Calculated properties

Formula	Symmetry	Method	E_form [eV per atom]
Sr4CuZnW2O12	P4/m, No. 83	r2SCAN	-2.6